Nb2CoIr9 [P4/mmm, tetragonal] by r2SCAN (remark: metallic, and in good metals electrons carry most of the heat) => ratio of bulk to shear moduli (K/G) 1.69, longitudinal elastic wave velocity (vl) 5.56 km/s, shear wave velocity 3.20 km/s, mean acoustic wave velocity 3.55 km/s, Debye temperature TD 434 K, κL,min 1.1 W/(m·K)
Ti5Cu2Ga5 [C2/m, monoclinic] by r2SCAN => single-crystal elastic constant C44 110 GPa, single-crystal elastic constant C55 59.9 GPa, single-crystal elastic constant C66 73.2 GPa, single-crystal elastic constant C15 16.5 GPa, single-crystal elastic constant C25 0.0 GPa, single-crystal elastic constant C35 9.1 GPa
AmTaN3 [Pnma] by r2SCAN => Bader volume averaged over Am sites 16.4 Å3, Bader volume averaged over Ta sites 9.4 Å3, Bader volume averaged over N sites 12.3 Å3
Rb4KTl3Cl8 [R-3m, rhombohedral] by r2SCAN+rVV10 => energy above the hull (EAH) 19 meV per atom, cohesive energy 3.23 eV per atom, density 3.97 g/cm³, formation energy with SOC -1.829 eV per atom
LaInAs [P4/nmm] by r2SCAN+rVV10 => position of the reflectivity dip 640 nm, reflectance at the dip 30 %
La3YCu4 [P4/mmm, tetragonal] by r2SCAN => volume per atom 23.3 Å3/atom
Sr4Nb2O9 [P1] by r2SCAN => me* at 9° from b 0.82 mₑ, me* (9° from a*) 1.8 mₑ
MnInTiSe3 [P21/m, monoclinic] by r2SCAN => In NQCC (absolute value) 51.7 MHz, maximum indium nuclear quadrupole resonance (NQR) frequency 8.25 MHz, Vzz at the Ti nucleus 3.54 ×10²¹ V/m², Ti quadrupolar asymmetry parameter ηQ 0.63, Ti NQCC (absolute value) 21.2 MHz, maximum titanium nuclear quadrupole resonance (NQR) frequency 4.34 MHz
Ca6IrPt [P-31c, trigonal] by r2SCAN => electronic density of states at the Fermi level N(EF) 0.51 per eV per atom
SrMgPd2Zn2 [P-3m1] by r2SCAN => electronic density of states at the Fermi level N(EF) 0.39 per eV per atom
KHgF [P4/nmm, tetragonal] by r2SCAN+rVV10 shifted to the HSE06 gap => computed blueshift of the absorption onset from the bandgap 0.31 eV, energy at which direct absorption first reaches 10 per micrometre 1.86 eV, ideal solar cell efficiency for a 0.5 μm thick absorber with direct absorption only 20.8 %
Ta4WC5 [R-3m] by r2SCAN => formation enthalpy -0.49 eV per atom
La2MnNi3Sb4 [P-4m2, tetragonal] by r2SCAN => volume per atom 21.1 Å3/atom
Zr2PtSi2 [C2/m, monoclinic] by r2SCAN => single-crystal elastic constant C46 18.4 GPa
Ba3O2(PO4) [Cm, monoclinic] by HSE06 => max. abs. magnetic moment per O atom (within atomic spheres) 0.50 Bohr magnetons
FeI3Br4 [Imm2, orthorhombic] by r2SCAN+U+rVV10 => energy above the hull (EAH) 132 meV per atom, density 3.93 g/cm³, formation energy with SOC -0.226 eV per atom